DFT results

crystal & space group & case & functional & result \\
\hline
LaTi4Se8 & C2 & - & r²SCAN & ρ 4.90 g/cm^3; energy relative to competing phases 22 meV per atom; crystal binding energy relative to isolated atoms 4.82 eV atom⁻¹ \\
AsP3Si2Zn2 & #5 & temperature: 600, bands: hse06, carriers: holes, doping: 19 & strained cells' stresses (r²SCAN) & longitudinal elastic constant supplied to AMSET 165 GPa \\
Al2Pd5Y & #139 & - & r²SCAN+rVV10 & net magnetization 0.0 Bohr magnetons per atom \\
CuInSiTe4 & I-4 & (110) surface & r²SCAN+rVV10 & surface energy 0.6 J/m2 \\
BaPb3Te4 & #65 & - & r²SCAN+rVV10 & electron effective mass in the lightest direction 0.13 m_0; electron effective mass in the heaviest direction 0.57 m_0; splitting between the lowest and next conduction bands at the conduction band minimum 0.14 eV; closest approach in energy of the next band to the lowest conduction band in the vicinity of the CBM 0.06 eV; abs(E_c↑ − E_c↓) 0.00 eV; smallest principal effective mass of holes 0.45 m_0 \\
lithium niobate-type zinc metagermanate & - & - & r²SCAN+rVV10 & bulk modulus K 232 GPa \\
DyCo3Si2 & Imma & - & phonons alone in r²SCAN, at 300 K & electron MFP at 300 K (r²SCAN, incl. SOC correction if any) 13.7 nm; phonon-limited electrical resistivity at 300 K 20.93 μΩ·cm \\
N3ScY2 & #164 & - & AMSET without the carriers' screening of phonons (r²SCAN's bands fitted to HSE06's, with spin-orbit coupling) & relative contribution of polar optical phonons to electron scattering in the pure crystal at 300 K 96 %; AMSET n-type PF_best/PF_worst at 300 K and the optimal doping for the best axis 1.0; AMSET-calculated best-axis power factor (PF) at 300 K, maximized over electron concentration 21.5 μW/(cm K²); electron conductivity σ_n at 300 K (10¹⁹ electrons/cm³, AMSET) 588 S/cm; AMSET carrier mobility at an n-type doping level of 10¹⁹ cm⁻³ and T = 300 K 367 cm2/V·s \\
Sc6GeSe5 & C2/m & - & r²SCAN & ρ_ph(300 K) along the best-conducting direction (r2SCAN, SOC-corrected where applicable) 27.53 μΩ·cm \\
Ga2S5Sr2 & #61 & - & r²SCAN+rVV10 & shear modulus G 27 GPa; Young's modulus (Y) 68 GPa \\
AgCuCdSiTe4 & I-4 & - & r²SCAN+rVV10 & κ_L along the highest-κ direction at 300 K (r2SCAN, BTE) 2.09 W m⁻¹ K⁻¹ \\
Ho2MgO6Ti & #14 & - & r²SCAN & shear modulus G 100 GPa; Young's modulus (Y) 253 GPa \\
Cr8Re & #139 & (110) face & r²SCAN & surface energy 2.9 J/m2 \\
CrGeO4 & #65 & - & HSE06 & theoretical electronic band gap 1.7 eV \\
Y7ScO12 & C2/c & - & r²SCAN0 & mean atomic volume 14 Å3/atom \\
Al2S2Te & #109 & - & HSE06 & theoretical electronic band gap 3.6 eV \\